DFT results

r2SCAN with HSE06 band edges predicts that a Zn antisite on the Ba site (Zn_{Ba}) in Ba2ZnMoO6 [#225] (growth conditions most conducive to defect formation) has a formation energy (EF = Eg/2) of 2.89 eV.
r2SCAN+rVV10 with HSE06 band edges gives a Sr-on-Ag substitution (Sr_{Ag}) in K2AgAs3Se6 [#14] (growth conditions most conducive to defect formation) (remark: further charges may be stable) a formation energy (EF = Eg/2) of 1.56 eV.
r2SCAN with HSE06 band edges predicts that a Cl-on-O substitution (Cl_{O}) in Sr3Sc2O6 [#139] (crystallographic site 4e at (0, 0, 0.3), synthesis conditions most favoring the defect) (remark: further charges may be stable) has a formation energy (EF = Eg/2) of 0.17 eV.
r2SCAN with HSE06 band edges predicts that the S vacancy (V_{S}) in AgGaSeS [#24] (growth conditions most conducive to defect formation) has a formation energy (EF = Eg/2) of 1.63 eV.
r2SCAN+rVV10 with HSE06 band edges gives Br vacancy in RbTi2Br9 [P2/c] (site 4g at 0.29 0.4 0.45, in equilibrium with the phases into which the crystal would decompose) (remark: further charges may be stable) a formation energy (EF = Eg/2) of 0.44 eV.
r2SCAN+rVV10 with HSE06 band edges predicts that a S-on-O substitution (S_{O}) in α-Bi2O2(SeO3) (Wyckoff position 8d at (0.42, 0.15, 0.17), chemical potential limit that minimizes the defect formation energy) has a formation energy (EF = Eg/2) of 3.16 eV.
r2SCAN+rVV10 with HSE06 band edges predicts that the Cu vacancy (V_{Cu}) in CuAsO4 [#12] (Δμ from equilibrium with the host's decomposition products) (remark: further charges may be stable) has a formation energy (EF = Eg/2) of 2.99 eV.
r2SCAN+rVV10 with HSE06 band edges predicts that an As antisite on the Zn site (As_{Zn}) in K4ZnAs2 [#166] (growth conditions most conducive to defect formation) has a formation energy (EF = Eg/2) of 0.56 eV.
r2SCAN with HSE06 band edges predicts that a Li-on-Mg substitution (Li_{Mg}) in LaMg2NbN4 [#31] (growth conditions most conducive to defect formation) (remark: further charges may be stable) has a formation energy (EF = Eg/2) of 0.94 eV.
r2SCAN+rVV10 with HSE06 band edges predicts that a Br-on-Se substitution (Br_{Se}) in 2H-tungsten(IV) selenide [#194] (growth conditions most conducive to defect formation) has a formation energy (EF = Eg/2) of 1.59 eV.
r2SCAN+rVV10 with HSE06 band edges gives Si on Ga's site in Ga2AlSb3 [I-4m2] (in the growth that favours it most) a formation energy (EF = Eg/2) of 0.88 eV.
r2SCAN with HSE06 band edges predicts that La on Ca's site in CaZrSi2O7 [C2] (in the growth that favours it most) (remark: further charges may be stable) has a formation energy (EF = Eg/2) of -0.64 eV.
r2SCAN with HSE06 band edges predicts that an O-on-As substitution (O_{As}) in ZnAlAsSe [#160] (growth conditions most conducive to defect formation) has a formation energy (EF = Eg/2) of 2.54 eV.
r2SCAN+rVV10 with HSE06 band edges predicts that a Fe-on-In substitution (Fe_{In}) in In2GeSe [#122] (growth conditions most conducive to defect formation) (remark: further charges may be stable) has a formation energy (EF = Eg/2) of 1.68 eV.
r2SCAN+rVV10 with HSE06 band edges predicts that interstitial H in Cd2TeSe [P-4m2] (in the growth that favours it most) has a formation energy (EF = Eg/2) of 1.44 eV.
r2SCAN with HSE06 band edges gives Se on S's site in pyrite-type RuS2 [Pa-3] (in the growth that favours it most) a formation energy (EF = Eg/2) of 0.23 eV.
r2SCAN with HSE06 band edges predicts that Cu on Si's site in 3C-SiC [F-43m] (in the growth that favours it most) has a formation energy (EF = Eg/2) of 4.64 eV.
r2SCAN+rVV10 with HSE06 band edges predicts that a Sm-on-Cd substitution (Sm_{Cd}) in Cd2ZnTe3 [#9] (Wyckoff 4a (0, 0.08, 0), at the chemical potential limit that most favors the defect) has a formation energy (EF = Eg/2) of 1.30 eV.
r2SCAN with HSE06 band edges gives the O self-interstitial (O_{i}) in Ba2MgB6O12 [#148] (growth conditions most conducive to defect formation) a formation energy (EF = Eg/2) of 0.82 eV.
r2SCAN with HSE06 band edges predicts that a K-on-Ba substitution (K_{Ba}) in Ba8Al10O5(BO3)12 [#2] (2i site at (0.28, 0.45, 0.86), under the growth conditions most favorable for the defect) (remark: further charges may be stable) has a formation energy (EF = Eg/2) of -0.16 eV.
r2SCAN with HSE06 band edges gives an Ag interstitial (Ag_{i}) in ferroelectric orthorhombic hafnium(IV) oxide (growth conditions most conducive to defect formation) (remark: further charges may be stable) a formation energy (EF = Eg/2) of 6.09 eV.
r2SCAN+rVV10 with HSE06 band edges gives the H vacancy (V_{H}) in C10H18N2O8Zn [#14] (4e (0.16, 0.24, 0.94), μi from equilibrium with the host's decomposition phases) a formation energy (EF = Eg/2) of 1.79 eV.
r2SCAN with HSE06 band edges gives Mg on Al's site in CuAlTeS [Cc] (in the growth that favours it most) a formation energy (EF = Eg/2) of 0.05 eV.
r2SCAN with HSE06 band edges gives Eu on Mg's site in Mg2V2O7 [P-1] (site 2i at 0.07 0.29 0.58, in the growth that favours it most) a formation energy (EF = Eg/2) of 0.11 eV.